DFT results

(100)-(2×1) Si0.5Ge0.5 with one H on each dimer atom, etch step (*Si)SiF3 + HF(g) → *SiH + SiF4(g) (HF breaking the last Si-Si back bond; once the site has reacted with 2 HF), Si site with initial bonds d(Si–F) = 1.58, 1.59 and 1.59 Å, d(Si–Si) = 2.33 Å, A_cell = 1.22 nm² by RPBE//r²SCAN+rVV10 (remark: r2SCAN+rVV10 missed its lab check on barriers; one random arrangement of the alloy) → activation barrier (from the adsorbed state) 1.63 eV, transition-state energy (relative to the separated reactants) 1.60 eV, reverse barrier (from the adsorbed products) 3.25 eV
single Ga atom on suspended single-layer 1T-ZrS2 with one V_S in the top face by rev-vdW-DF2 on r²SCAN+rVV10 geometries (remark: not checked against measurements) → barrier to pass through the sheet from where it lands (from above) 2.33 eV, barrier to pass through the sheet from where it lands (from below) 2.37 eV
gas-phase dissociation Hf(SiMe3)(OMe)3 → Hf(SiMe3)(OMe)2 + OCH3 by ωB97M-V//ωB97X-D3(BJ) (remark: not checked against measurements) → bond dissociation energy at 0 K 5.47 eV
clean GaN(10-10) surface, surface Ga atom (bonded to 3 N, and to Cl of the adsorbate; 0.1 Å above the adsorbate-free surface's top heavy atom) beside reacted BCl3 (split into BCl2 (on N) and Cl (on Ga)), adsorption density 1.01 nm⁻² by r²SCAN ΔSCF on r²SCAN+rVV10 geometries (remark: its lab check passed, but had no case like this; its calibration, in a metal, may not carry over; other products may be lower) → core-level Ga 2p3/2 binding energy (from the vacuum level of the adsorbate-free surface, calibrated to one measured line) 1121.55 eV